Simulation summary

Calculations on orthorhombic Ba2InSbSe5 (space group Cmc21) with r2SCAN+rVV10 yield a m*_DOS (electrons) of 0.27 m0, a CB effective density of states at 300 K of 3.5e+18 per cm³, an energy distance from the lowest conduction band to the next of 0.18 eV, an effective mass of a hole (m*h) of 0.68 m0, a mh* (DOS) of 1.2 m0 and an effective density of states at the valence band edge at 300 K of 3.4e+19 per cm³.

With r2SCAN+rVV10, we obtain for monoclinic C14H12ClNO (space group Pc) a m*_DOS (electrons) of 9.1 m0, a CB effective density of states at 300 K of 6.9e+20 per cm³, an energy distance from the lowest conduction band to the next of 0.00 eV, an effective mass of a hole (m*h) of 4.9 m0, a mh* (DOS) of 4.6 m0 and an effective density of states at the valence band edge at 300 K of 2.4e+20 per cm³.

With r²SCAN, we obtain for Ca4Nb2O9 (space group P1) a m*_DOS (electrons) of 3.2 m0, a CB effective density of states at 300 K of 1.4e+20 per cm³, an energy distance from the lowest conduction band to the next of 0.38 eV, an effective mass of a hole (m*h) of 4.3 m0, a mh* (DOS) of 4.1 m0 and an effective density of states at the valence band edge at 300 K of 2.1e+20 per cm³.

Calculations on Cs2GaTiI6 (space group Immm) with r2SCAN+U+rVV10 yield a m*_DOS (electrons) of 4.0 m0, a CB effective density of states at 300 K of 2e+20 per cm³, an E(next same-spin CB) − E(lowest CB) of 0.12 eV, an effective mass of a hole (m*h) of 0.65 m0, a mh* (DOS) of 1.1 m0 and an effective density of states at the valence band edge at 300 K of 2.9e+19 per cm³.

Calculations on tetragonal K2TeBr4 (space group I4/mmm) with r2SCAN+rVV10 yield a m*_DOS (electrons) of 2.2 m0, a CB effective density of states at 300 K of 8.4e+19 per cm³, an energy distance from the lowest conduction band to the next of 0.76 eV, an effective mass of a hole (m*h) of 4.6 m0, a mh* (DOS) of 5.4 m0 and an effective density of states at the valence band edge at 300 K of 3.2e+20 per cm³.

With r2SCAN+rVV10, we obtain for trigonal TlErSnCl6 (space group P312) a m*_DOS (electrons) of 2.9 m0, a CB effective density of states at 300 K of 1.2e+20 per cm³, an energy distance from the lowest conduction band to the next of 0.11 eV, an effective mass of a hole (m*h) of 4.1 m0, a mh* (DOS) of 3.7 m0 and an effective density of states at the valence band edge at 300 K of 1.8e+20 per cm³.

With r2SCAN+rVV10, we obtain for orthorhombic C2H6AlF4N5 (space group Fdd2) a m*_DOS (electrons) of 13 m0, a CB effective density of states at 300 K of 1.1e+21 per cm³, an energy distance from the lowest conduction band to the next of 0.00 eV, an effective mass of a hole (m*h) of 12 m0, a mh* (DOS) of 8.6 m0 and an effective density of states at the valence band edge at 300 K of 6.3e+20 per cm³.

Calculations on monoclinic NaGdP4O12 (space group P21/c) with r²SCAN yield a m*_DOS (electrons) of 47 m0, a CB effective density of states at 300 K of 8e+21 per cm³, an E(next same-spin CB) − E(lowest CB) of 0.00 eV, an energy separation to the opposite-spin conduction band minimum of 1.26 eV, an effective mass of a hole (m*h) of 8.8 m0 and a mh* (DOS) of 10 m0.